Simulation summary

| Compound | Symmetry | Case | Theory | Result |
|---|---|---|---|---|
| Cd6S5Se | Pmmm, #47 | I replacing S (site 3 of 3), 1 in 20 | r²SCAN | theoretical width of the largest electronic gap close to E_F 0.434 eV; theoretical E_gap (HOMO-LUMO) 0.000 eV |
| SrNiAs2 | C2/c | Ge substituting for As (4-fold site), 1 in 16 | r²SCAN | substitution energy 0.54 eV |